1. bixbyite indium oxide, tungsten-zinc pair (W(In)–Zn(In)), charge +2, on the In site with 6 O at 2.13 to 2.23 Å, atom: W with 6 O at 1.83 to 2.14 Å, part of the defect: HSE06 ΔSCF on r2SCAN geometries (remark: such values missed their lab check, which had only other elements) core-level W 4f binding-energy shift (relative to W on In's site at charge +3) -0.54 eV
2. amorphous In-Ga oxide (In:Ga = 1:2), O atom (bonded to 3 Ga; 2.94 Å from the defect) at an O vacancy (charge +2; the missing O was bonded to 3 Ga; nearest metals Ga at 2.2 Å, Ga at 2.6 Å, Ga at 2.6 Å, Ga at 3.1 Å and Ga at 3.2 Å): HSE06 on r2SCAN geometries (remark: such values missed their lab check; a learned potential made the glass; includes a lasting rearrangement of the glass) quadrupole coupling C_Q of ¹⁷O 5.51 MHz
3. anatase TiO₂(101), bare, reaction N2H4 → NHNH2* + H* (dissociative adsorption), 1.16 nm² cell: r2SCAN+rVV10 (remark: this method missed its lab check on barriers; a higher saddle may lie on the way) activation barrier (from the adsorbed state) 1.11 eV, transition-state energy (relative to the separated reactants) -0.36 eV, reverse barrier 0.20 eV
4. β-Si3N4(0001) with 6.0 NH2 and 6.0 NH per nm², etch step (*N)2(*NH)Si(CH3) + HF(g) + H2O(g) → (*N)2SiF(CH3)···*NH2 + H2O(g) (HF adding across the Si-N back bond (to *NH), with H2O as the proton's relay), 1.50 nm² cell: rev-vdW-DF2//r2SCAN+rVV10 (remark: r2SCAN+rVV10 missed its lab check on barriers; a better way to the gas may need less; a proton is already shared or passed in the adsorbed state) overall barrier (largest rise from any state to a later one, desorption included) 1.95 eV
5. non-crystalline In-Zn oxide of metal composition In:Zn = 2:1, O atom (bonded to 2 In and 2 Zn at 1.97 to 2.23 Å), defect-free, quenched sample 7: HSE06 on r2SCAN geometries (remark: such values missed their lab check; a learned potential made the glass) quadrupole coupling C_Q of ¹⁷O 2.42 MHz
6. Nb2N (space group P-31m), C migration by the interstitial mechanism, at rest C takes a site of N and pushes that atom out: RPBE on rescaled r2SCAN geometries (remark: not checked against measurements; the lowest interstitial has a host atom off its site, which may take a high barrier to reach; in the undisturbed crystal it would dissolve less, bind to vacancies more strongly and perhaps move faster; reaching this path from the most stable site may cost more) migration barrier for diffusion within the (001) plane (without zero-point energy) 2.98 eV, migration barrier for diffusion within the (001) plane (with zero-point energy from r2SCAN) 2.95 eV
7. gallium nitride, calcium-germanium pair (Ca(Ga)–Ge(Ga)), in its lowest form at each charge: DFT-HSE06 (remark: not checked against measurements) lowest principal value of the elastic dipole (positive if it expands the crystal) (charge 0) 10.4 eV, middle principal value of the elastic dipole (positive if it expands the crystal) (charge 0) 12.7 eV, highest principal value of the elastic dipole (positive if it expands the crystal) (charge 0) 13.1 eV
8. Ir(111)-(2×2)-O (fcc hollow, 1/4 ML), band of the skeletal bend at C bonded to three C and Ru (mixed with the skeletal bend at CH bonded to two C and Ru; the 3rd highest in wavenumber of 4 such; 2 modes per cell) at the reacting site after the step Ru(EtCp)2 → C14H17Ru* + H* (Ru(EtCp)2 dissociates at a C-H bond of an ethyl's CH3), 1.0 nm² cell: r2SCAN+rVV10 (remark: such values missed their lab check in r2SCAN+rVV10; the product may have lower forms) harmonic wavenumber of the band's lowest mode 592 cm-1, harmonic wavenumber of the band's highest mode 616 cm-1
9. diamond(110) with H covering the rest of the surface, reaction PH2* → PH* + H* (decomposition of an adsorbed fragment; the group's H moves to a surface C atom that is bonded to its site) at two bonded surface atoms (C-PH2 and bare C), 1.07 nm² cell: RPBE//r2SCAN+rVV10 (remark: not checked against measurements) reaction energy -0.61 eV
10. silicon carbide (space group F4̄3m), in tension along [210], other stresses relaxed: RPBE (remark: the same calculation in r2SCAN missed its lab check) ideal tensile strength (first peak of the true stress) 54.7 GPa
11. reaction Mo(acac)3* → Mo(CH₃C(O)CC(CH₃)O)(acac)2* + H* on Mo(110) predosed with 14.3 Al per nm², 1.75 nm² cell, acac: acetylacetonate: r2SCAN+rVV10//rev-vdW-DF2 (remark: the same calculation in rev-vdW-DF2 missed its lab check on clean surfaces' barriers) energy of the transition state relative to the gas-phase reactant -1.14 eV
12. amorphous Ni₇₂Al₁₈C₁₀ (a-Ni₇₂Al₁₈C₁₀), melt-quenched, begun with parallel moments: DFT-PBEsol (remark: some light atoms bonded to each other; a learned potential made the glass) shortest distance from C to the nearest C 1.46 Å, shortest distance from C to the nearest Al 2.18 Å, shortest distance from C to the nearest Ni 1.79 Å, shortest distance from Al to the nearest Al 2.58 Å, shortest distance from Al to the nearest Ni 2.25 Å, shortest distance from Ni to the nearest Ni 2.24 Å